Formula	Symmetry	System	Theory	Remark	Lattice thermal conductivity at 200 K [W/(m K)]	Lattice thermal conductivity at 400 K [W/(m K)]	Lattice thermal conductivity at 600 K [W/(m K)]
beta-Ga2O3	C2/m	Si on O's site, threefold (two tetrahedral Ga neighbors) O site, neutral, Si relaxed off the site, 1e20 defects/cm³, averaged over directions	HSE06 (partly with r2SCAN force constants) + T-matrix and Boltzmann transport	the same calculation in r2SCAN missed its lab check	19.5	9.85	6.77
wurtzite ZnO	P63mc	Ce substituting for Zn (CeZn), defects of charge +2 at 1×10²⁰ cm⁻³, no scattering by free electrons or holes, mean over crystal directions	HSE06 (partly with r2SCAN force constants) + T-matrix and Boltzmann transport	the same calculation in r2SCAN missed its lab check on dopants that give free carriers; the defect's scattering is probably a little low	33.0	19.4	13.7